{"formula": "titanium nitride (100) (Fm-3m) on a Ca3SnO(100) (Pm-3m) substrate", "xc": "r2SCAN+rVV10", "shortest interatomic distance across the interface [Å]": 1.99, "interface dipole [eV]": 0.94}
{"formula": "magnesium fluoride (110) (P4_2/mnm) on a niobium nitride (100) (Fm-3m) substrate", "xc": "r2SCAN+rVV10", "remark": "this method missed its lab check", "static dielectric constant ε⊥ of the film perpendicular to its plane": 5.39}